DFT results

Formula  Functional  Valence-band edge of the first layer above that of the second layer [eV]  Computed band gap of the first layer [eV]  Computed band gap of the second layer [eV]
KTaₓNb₁₋ₓO₃ (x = 0.75)/NaNbO₃ interface on SrTiO₃(001)  a dielectric-dependent hybrid + spin-orbit coupling  -0.063  3.551  3.481